## H<sub>4</sub>MnBi<sub>3</sub>NS<sub>6</sub> [R3, no. 146]
DFT-PBEsol results
isotropic shear modulus μ (Hill approximation): 15.97 GPa
polycrystalline Young's modulus (Hill): 40.27 GPa
C11: 44.66 GPa
C12: 21.78 GPa
C13: 16.21 GPa
C33: 54.97 GPa

## KTlBr<sub>2</sub> [R-3m, no. 166], in the unit cell of KTlI<sub>2</sub>
SevenNet-0 (machine-learned potential) results
isotropic shear modulus μ (Hill approximation): 1.92 GPa
polycrystalline Young's modulus (Hill): 5.02 GPa
C11: 7.38 GPa
C12: 3.33 GPa
C13: 2.90 GPa
C33: 6.55 GPa

## Mn<sub>4</sub>VFeTi<sub>2</sub>N<sub>2</sub> [I4/mmm, no. 139]
PET-OMat-S (machine-learned potential) results
isotropic shear modulus μ (Hill approximation): 88.09 GPa
polycrystalline Young's modulus (Hill): 230.7 GPa
Poisson's ratio ν<sub>H</sub> in the Hill approximation: 0.309
v<sub>L</sub> (polycrystal): 6.865 km/s
S-wave velocity of the polycrystalline material: 3.606 km/s
Debye temperature from elastic constants: 539.2 K

## GaAlPSb [P3m1, no. 156]
DFT (r2SCAN) results
isotropic shear modulus μ (Hill approximation): 38.35 GPa
polycrystalline Young's modulus (Hill): 96.09 GPa
C11: 115.7 GPa
C12: 40.15 GPa
C13: 29.41 GPa
C33: 156.0 GPa

## MoAg<sub>2</sub> [Immm, no. 71]
SevenNet-0 (machine-learned potential) results
isotropic shear modulus μ (Hill approximation): 23.07 GPa
polycrystalline Young's modulus (Hill): 65.47 GPa
Poisson's ratio ν<sub>H</sub> in the Hill approximation: 0.419
v<sub>L</sub> (polycrystal): 4.005 km/s
S-wave velocity of the polycrystalline material: 1.497 km/s
Debye temperature from elastic constants: 197.7 K

## Mg<sub>4</sub>ZnTe<sub>5</sub> [R-3m, no. 166]
PET-MAD-S 1.6 (machine-learned potential) results
isotropic shear modulus μ (Hill approximation): 22.62 GPa
polycrystalline Young's modulus (Hill): 58.51 GPa
C11: 76.42 GPa
C12: 37.59 GPa
C13: 27.41 GPa
C33: 87.57 GPa

## InSbS2 [P4/mmm]
DFT-PBEsol results
remark: doubtful: the k-mesh, or the interpolation on it, may be too coarse
isotropic shear modulus μ (Hill approximation): 18.17 GPa
polycrystalline Young's modulus (Hill): 49.98 GPa
C11: 84.69 GPa
C13: 43.83 GPa
C33: 140.5 GPa

## Y<sub>3</sub>Pd<sub>2</sub>In<sub>7</sub> [R-3m, no. 166]
MACE-MPA-0 (machine-learned potential) results
isotropic shear modulus μ (Hill approximation): 11.49 GPa
polycrystalline Young's modulus (Hill): 32.52 GPa
C11: 97.44 GPa
C12: 47.70 GPa
C13: 45.25 GPa
C33: 108.0 GPa

## Pb<sub>3</sub>HgS<sub>4</sub> [P4/mmm, no. 123]
PET-MAD-S 1.6 (machine-learned potential) results
isotropic shear modulus μ (Hill approximation): 25.30 GPa
polycrystalline Young's modulus (Hill): 66.29 GPa
C11: 87.19 GPa
C12: 49.47 GPa
C13: 34.84 GPa
C33: 110.8 GPa

## Zr<sub>4</sub>Se<sub>2</sub>TeS<sub>5</sub> [Cm, no. 8]
rVV10 results
isotropic shear modulus μ (Hill approximation): 21.14 GPa
polycrystalline Young's modulus (Hill): 52.48 GPa
Poisson's ratio ν<sub>H</sub> in the Hill approximation: 0.241

## BiAt<sub>3</sub> [R-3, no. 148]
PET-MAD-S 1.6+D3(BJ) (machine-learned potential) results
isotropic shear modulus μ (Hill approximation): 6.03 GPa
polycrystalline Young's modulus (Hill): 15.69 GPa
C11: 25.27 GPa
C12: 8.89 GPa
C13: 9.30 GPa
C33: 15.90 GPa

## ZrRuCoGa [F-43m, no. 216]
PET-OMat-S (machine-learned potential) results
isotropic shear modulus μ (Hill approximation): 79.54 GPa
polycrystalline Young's modulus (Hill): 207.8 GPa
C11: 278.8 GPa
C12: 129.0 GPa
C44: 82.80 GPa
Poisson's ratio ν<sub>H</sub> in the Hill approximation: 0.306

## BeZn3Se4 [I-42m]
DFT-PBEsol results
isotropic shear modulus μ (Hill approximation): 33.34 GPa
polycrystalline Young's modulus (Hill): 86.06 GPa
C11: 97.45 GPa
C12: 54.15 GPa
C13: 54.00 GPa

## RbGaAsH [P63mc], on the lattice of RbAlAsH
DFT (r2SCAN) results
isotropic shear modulus μ (Hill approximation): 24.43 GPa
polycrystalline Young's modulus (Hill): 59.53 GPa
C11: 79.80 GPa
C12: 26.24 GPa
C13: 15.96 GPa

## Ba<sub>2</sub>OsCoO<sub>6</sub> [Fm-3m, no. 225]
MACE-MPA-0 (machine-learned potential) results
remark: not the ground state
isotropic shear modulus μ (Hill approximation): 44.10 GPa
polycrystalline Young's modulus (Hill): 116.1 GPa
C11: 139.2 GPa
C12: 88.14 GPa
C44: 63.55 GPa
Poisson's ratio ν<sub>H</sub> in the Hill approximation: 0.316

## Ga4SeS3 [Cm]
PET-MAD-S 1.6+D3(BJ) (machine-learned potential) results
isotropic shear modulus μ (Hill approximation): 21.45 GPa
polycrystalline Young's modulus (Hill): 54.08 GPa
Poisson's ratio ν<sub>H</sub> in the Hill approximation: 0.261

## SiSn [P6<sub>3</sub>mc, no. 186]
DFT (LDA) results
isotropic shear modulus μ (Hill approximation): 40.07 GPa
polycrystalline Young's modulus (Hill): 99.46 GPa
C11: 122.8 GPa
C12: 39.92 GPa
C13: 28.84 GPa

## ZnHgSe<sub>2</sub> [P-4m2, no. 115]
PBEsol+D3(BJ) results
isotropic shear modulus μ (Hill approximation): 15.93 GPa
polycrystalline Young's modulus (Hill): 44.60 GPa
C11: 96.74 GPa
C12: 54.46 GPa
C13: 70.20 GPa

## BaCaCu4O6 [P21/m]
DFT-PBEsol results
isotropic shear modulus μ (Hill approximation): 23.77 GPa
polycrystalline Young's modulus (Hill): 62.51 GPa
Poisson's ratio ν<sub>H</sub> in the Hill approximation: 0.315
v<sub>L</sub> (polycrystal): 4.084 km/s
S-wave velocity of the polycrystalline material: 2.123 km/s

## FeCo<sub>2</sub>Pd<sub>5</sub> [Cmmm, no. 65]
SevenNet-0 (machine-learned potential) results
isotropic shear modulus μ (Hill approximation): 48.53 GPa
polycrystalline Young's modulus (Hill): 132.2 GPa
Poisson's ratio ν<sub>H</sub> in the Hill approximation: 0.362
v<sub>L</sub> (polycrystal): 4.653 km/s
S-wave velocity of the polycrystalline material: 2.166 km/s
Debye temperature from elastic constants: 300.1 K

## Ta<sub>5</sub>Mn<sub>4</sub>Co [P4/mmm, no. 123]
PET-OMat-S (machine-learned potential) results
isotropic shear modulus μ (Hill approximation): 93.01 GPa
polycrystalline Young's modulus (Hill): 245.0 GPa
C11: 386.3 GPa
C12: 133.2 GPa
C13: 153.5 GPa
C33: 355.7 GPa

## Ga<sub>7</sub>As<sub>3</sub>Sb<sub>4</sub> [R3, no. 146]
PET-MAD-S 1.6 (machine-learned potential) results
isotropic shear modulus μ (Hill approximation): 34.69 GPa
polycrystalline Young's modulus (Hill): 85.95 GPa
C11: 106.9 GPa
C12: 31.63 GPa
C13: 25.23 GPa
C33: 115.5 GPa

## V<sub>2</sub>MoSn [Ama2, no. 40]
SevenNet-0 (machine-learned potential) results
isotropic shear modulus μ (Hill approximation): 54.32 GPa
polycrystalline Young's modulus (Hill): 148.0 GPa
Poisson's ratio ν<sub>H</sub> in the Hill approximation: 0.362
v<sub>L</sub> (polycrystal): 5.497 km/s
S-wave velocity of the polycrystalline material: 2.554 km/s
Debye temperature from elastic constants: 341.4 K

## Sr2AgTl [P21/m]
PET-OMat-S (machine-learned potential) results
remark: doubtful: it relaxed to a cell whose proportions differ from the given one's by over 8%
isotropic shear modulus μ (Hill approximation): 10.43 GPa
polycrystalline Young's modulus (Hill): 27.51 GPa
Poisson's ratio ν<sub>H</sub> in the Hill approximation: 0.319
v<sub>L</sub> (polycrystal): 2.602 km/s
S-wave velocity of the polycrystalline material: 1.340 km/s
Debye temperature from elastic constants: 136.8 K